According to r2SCAN+rVV10 with HSE06 band edges, marcasite-type copper diselenide (010) deposited on cuprite cuprous oxide (110) (remark: this method failed a lab check: a barrier's change between two metals on one substrate) has a Schottky barrier Φn of 1.11 eV and a Schottky barrier Φp of 0.843 eV. At the r2SCAN+rVV10 level, P6/mmm ThNi2(0001) on P42/nmc HfO2(101) (remark: this method failed a lab check: work of separation) shows a work per unit area to separate the interface into two free surfaces of 1.63 J/m2. According to r2SCAN+rVV10 with HSE06 band edges, MoSi2-type OsAl2(001) on top of tetragonal copper gallium sulfide (110) has a valence band discontinuity ΔEv (positive if higher in OsAl2) of 0.323 eV and a conduction band discontinuity ΔEc (positive if higher in OsAl2) of -0.827 eV. According to r2SCAN with HSE06 band edges, NiGa on AlAs(001) (remark: this method failed a lab check: a barrier's change between two contacts on one III–V crystal; this method failed a lab check: a barrier's change between two nitrides or other such compounds on Si or Ge) has a Schottky barrier Φn of 0.942 eV and a Schottky barrier Φp of 1.05 eV. At the r²SCAN level, NbRe on amorphous Al2O3 (remark: a learned potential made the glass; this method failed a lab check: effective work function on HfO₂) shows an EWF of 3.85 eV. At the r2SCAN+rVV10 with HSE06 band edges level, CaFI on GeH (remark: this method failed a lab check: barrier for holes) shows a valence band discontinuity ΔEv (positive if higher in GeH) of 1.89 eV. At the HSE06 with r2SCAN's spin-orbit shift level, monolayer tin diselenide stacked on monolayer platinum diselenide shows a calculated bandgap of PtSe2 of 1.74 eV and a calculated bandgap of SnSe2 of 1.45 eV. According to r2SCAN+rVV10, aluminum(111) on calcium fluoride (110) (remark: this method failed a lab check: a work of adhesion's change between two substrates) has a reversible work per unit area to separate the interface into two free surfaces of 0.430 J/m2, a Wad (capped at 2γ_metal) of 0.431 J/m2 and a Young–Dupré contact angle of 126 °.